When the gas-phase dissociation SiOF → SiF + O is calculated with r2SCAN-D4//ωB97X-D3(BJ) (remark: not checked against measurements), the bond dissociation energy (BDE) at 0 K is 5.90 eV. We ran DFT (r2SCAN) on a Ga atom (bonded to 5 O; 2.91 Å from the defect) at interstitial H (charge +1; as a hydroxyl; nearest metals Zn at 2.4 Å, Zn at 2.5 Å, In at 2.6 Å, Ga at 2.9 Å and In at 3.0 Å) in InGaZnO₄ quenched into the amorphous state at 3 K ps⁻¹ (remark: not checked against measurements; a learned potential made the glass; includes a lasting rearrangement of the glass; without the cell's charged background, about 0.2 eV higher per unit of positive charge; with the core hole its sign may differ) and found that its Ga 1s XPS binding energy shift (initial-state approximation) referenced to the mean of all Ga sites in the defect-free film is -0.15 eV and its ΔEB(Ga 1s, initial state) with respect to the same site in the defect-free cell is 0.24 eV. We ran one-shot HSE06 on r2SCAN+rVV10 orbitals and geometries on a free-standing (101) film of 5 cation layers cut from tetragonal (P42/nmc) Hf0.5Zr0.5O2 (indexed on a 3.6 × 3.6 × 5.2 Å cell, Hf and Zr in alternate planes, with 2 × (O replaced by 2 F) on each face per 45 Å² cell) (remark: this method missed its lab check; the k-mesh can miss a band edge) and found that its depth of the bulk valence band maximum below the higher of the two surface vacuum levels is 9.88 eV and its ionization energy from the bulk VBM at the surface with the lower vacuum level is 9.85 eV. When an O atom (bonded to 3 In and 1 Zn at 2.07 to 2.20 Å) in amorphous oxide with a metal composition of In:Ga:Zn = 3:1:1 (defect-free, melt-quenched sample 2) is calculated with LAK on r2SCAN geometries (remark: such values missed their lab check; a learned potential made the glass), the C_Q(¹⁷O) is 2.27 MHz. We ran rev-vdW-DF2 on the band of the Si-H stretch of SiH bonded to three Si (4 modes per cell) at the reacting site after the step SiHCl3(g) → SiCl3* + H* (at two bonded surface atoms (bare Si and bare Si)) on otherwise H-covered Si(110) (1.3 nm² cell) (remark: not checked against measurements; the product may have lower forms) and found that its infrared intensity per cell for polarization perpendicular to the surface is 18 km/mol. We ran a collision-limit estimate on r2SCAN-D4//PBE0-D3(BJ) on the gas-phase reaction AlCp3 → AlCp2 + Cp (remark: not checked against measurements) and found that its log10 of the upper-bound first-order rate constant (s⁻¹) in the high-pressure limit at 200 °C is -8.3, its log10 of the upper-bound first-order rate constant (s⁻¹) in the high-pressure limit at 300 °C is -3.4 and its log10 of the upper-bound first-order rate constant (s⁻¹) in the high-pressure limit at 400 °C is 0.0. We ran transition-state theory on r2SCAN+rVV10 (no better than guessing on published processes) on the initial uptake of bis(ethylcyclopentadienyl)ruthenium after the inhibitor chlorotrimethylsilane (100 Pa; a full layer wherever it stays) on bare (100)-oriented TiN relative to amorphous Si₃N₄ with surface group densities of 4.3 nm⁻² for NH₂ and 4.3 nm⁻² for NH (precursor pressure of 10 Pa) (remark: this method missed its lab check on sticking probabilities; first steps on ideal surfaces, not a film's selectivity; one patch of a glass that a learned potential made; the limits are for a further step that takes 1 s or no time; the slab has a lower form; this approach missed its lab check on selectivity) and found that its lower bound of log10 of the TiN(100)-to-Si₃N₄ uptake-rate ratio at 250 °C is 13.5, its lower bound of log10 of the TiN(100)-to-Si₃N₄ uptake-rate ratio at 350 °C is 11.4, its upper limit of the base-10 logarithm of the uptake rate on TiN(100) relative to Si₃N₄ at 250 °C is 17.7 and its upper limit of the base-10 logarithm of the uptake rate on TiN(100) relative to Si₃N₄ at 350 °C is 15.0. When a substitutional Na impurity at the B site in h-BN (chemical potentials referenced to the elemental phases) is calculated with r2SCAN+rVV10 with HSE06 band edges (remark: not converged with the cell's size; not checked against measurements), the energy of defect formation with the Fermi level at the gap centre is 7.66 eV and the stable charge state q at midgap EF is 0.00 e. When the reaction HCOOH* → HCO* + OH* on Ru(0001) precovered with 1.3 (EtCp) per nm² (simulation cell of 1.59 nm² in the surface plane) is calculated with harmonic transition-state theory on optB88-vdW//rev-vdW-DF2 (remark: the same calculation in rev-vdW-DF2 missed its lab check on clean surfaces' barriers), the log10 kf(200 °C) in s⁻¹ is 10.4, the log10 kf(300 °C) in s⁻¹ is 10.7 and the log10 kf(400 °C) in s⁻¹ is 10.9. When Y on Si's site in α-quartz SiO2 (P3221) is calculated with DD-RSH-CAM (remark: a charge may not be stable; this method missed its lab check on levels), the 0–0 transition energy for electron capture starting from charge state 0 is 6.98 eV, the reorganization energy for electron capture by the q = 0 defect is 2.91 eV, the ⟨ħω⟩ (e⁻ capture, initial q = 0) is 66 meV, the classical barrier for nonradiative electron capture in the 0 charge state is 1.43 eV, the vertical emission energy for radiative electron capture by the 0 state is 4.07 eV and the photoluminescence linewidth at 300 K for recombination of a conduction-band electron with the defect in charge state 0 is 1.12 eV. We ran harmonic transition-state theory on optB88-vdW//rev-vdW-DF2 on the reaction Si2H6* → SiH3SiH2* + H* on Mo/Si-terminated tetragonal MoSi2(110) (remark: the same calculation in rev-vdW-DF2 missed its lab check on barriers; it probably has a faster way to split) and found that its log10 of the reaction probability per incident gas molecule at 300 °C is 0.0. When polar orthorhombic (Pca21) HfO2 with Ta on 12.5% of the cation sites and N on 6.25% of the anion sites (stress-free, one quasi-random Hf28Ta4O60N4 cell) is calculated with DFT (LDA) (remark: not checked against measurements), the mean electronic dielectric constant is 5.56.